DFT results

Calculations on Ni6FePt (space group R-3m, #166) (2:2 superlattice) with DFT-PBE yield a density of states within about 0.4 eV of the Fermi energy of 1.208 states/eV per atom, a spin polarization P close to the Fermi level of -54.99 % and a max. atomic spin moment m_s of 2.919 μB.

With DFT-PBEsol, we obtain for BaPtAs (space group P6_3/mmc, #194) a density of states within about 0.4 eV of the Fermi energy of 0.574 states/eV per atom.